Calculated properties

Calculations on O₄PtSn (space group Pnma) with DFT (r2SCAN) yield a net magnetic moment of 0.0 μB per atom.